[r2SCAN + transition-state theory] H_i defect in amorphous Ga-Zn oxide, cation ratio Ga:Zn = 1:1, 162-atom supercell, sample 1 (remark: a learned potential made the glass; not checked against measurements): ratio of the proton's diffusivity to the deuteron's (at 100 °C) = 1.5, ratio of the proton's diffusivity to the deuteron's (at 200 °C) = 1.4, ratio of the proton's diffusivity to the deuteron's (at 300 °C) = 1.4, ratio of the proton's diffusivity to the deuteron's (at 400 °C) = 1.4
[r2SCAN + transition-state theory] H_i defect in amorphous In-Zn oxide, cation ratio In:Zn = 5:1, 174-atom supercell, sample 6 (remark: a learned potential made the glass; not checked against measurements): ratio of the proton's diffusivity to the deuteron's (at 100 °C) = 1.6, ratio of the proton's diffusivity to the deuteron's (at 200 °C) = 1.5, ratio of the proton's diffusivity to the deuteron's (at 300 °C) = 1.5, ratio of the proton's diffusivity to the deuteron's (at 400 °C) = 1.4
[r2SCAN + transition-state theory] H_i defect in amorphous In-Ga oxide, cation ratio In:Ga = 1:5, 180-atom supercell, sample 4 (remark: a learned potential made the glass; not checked against measurements): ratio of the proton's diffusivity to the deuteron's (at 100 °C) = 2.0, ratio of the proton's diffusivity to the deuteron's (at 200 °C) = 1.7, ratio of the proton's diffusivity to the deuteron's (at 300 °C) = 1.5, ratio of the proton's diffusivity to the deuteron's (at 400 °C) = 1.4
[r2SCAN + transition-state theory] H interstitial in 1:3:2 (In:Ga:Zn) amorphous In-Ga-Zn oxide, 168-atom supercell, sample 8 (remark: a learned potential made the glass; not checked against measurements): ratio of the proton's diffusivity to the deuteron's (at 100 °C) = 2.3, ratio of the proton's diffusivity to the deuteron's (at 200 °C) = 2.0, ratio of the proton's diffusivity to the deuteron's (at 300 °C) = 1.8, ratio of the proton's diffusivity to the deuteron's (at 400 °C) = 1.7